rutile (TiO<sub>2</sub>), Al<sub>Ti</sub>–F<sub>O</sub> pair, charge -1, spin 1/2, about C1 symmetry, nucleus: Ti with 6 O at 1.92 to 2.00 Å, 3.57 Å from the atom with the most spin, mean of 2 alike
functional: r2SCAN on HSE06 geometries
remark: not checked against measurements
⁴⁷Ti quadrupolar coupling constant: -12.8 MHz

m-ZrO<sub>2</sub>, La<sub>Zr</sub>–Ti<sub>Zr</sub> pair, charge 0, spin 1/2, about C1 symmetry, nucleus: Ti with 6 O at 1.85 to 2.14 Å, part of the defect, 2.89 Å from the atom with the most spin
functional: DD-PBE0 on HSE06 geometries
remark: not checked against measurements; a lower, rearranged state exists
⁴⁷Ti quadrupolar coupling constant: -16.8 MHz

tetragonal SrTiO3 (space group I4/mcm), Pt on Ti's site, charge -1, spin 1/2, about C1 symmetry, nucleus: Ti with 6 O at 1.79 to 2.03 Å, 3.93 Å from the atom with the most spin
functional: r2SCAN on HSE06 geometries
remark: not checked against measurements; some of the distortion may be the host's own
⁴⁷Ti quadrupolar coupling constant: -26.0 MHz

hafnon (HfSiO<sub>4</sub>), F<sub>O</sub>–Ti<sub>Hf</sub> pair, charge -1, spin 1, about Cs symmetry, nucleus: Ti with 7 O at 2.11 to 2.36 Å, part of the defect and with the most spin
functional: HSE06 hybrid DFT
remark: not checked against measurements; the sign means little, as η is near 1
⁴⁷Ti quadrupolar coupling constant: 40.6 MHz
nuclear quadrupole coupling asymmetry η: 0.98